First-principles data

| compound | method | remark | result |
|---|---|---|---|
| dissociative electron capture by gaseous ZnCl(O2CH) to form the ZnCl⁻ anion and neutral O2CH | CCSD(T)//ωB97X-D3(BJ) | not checked against measurements | thermochemical onset at 0 K 2.59 eV |
| one Ta atom on a perfect, vacancy-free 1T-SnS2 ML sheet (freestanding) | rev-vdW-DF2 on r²SCAN+rVV10 geometries | the same calculation in r2SCAN+rVV10 missed its lab check; may not be converged; a lower state that displaces an atom of the sheet isn't counted | adsorption energy at the most stable site, relative to the isolated atom (positive = bound) 9.51 eV |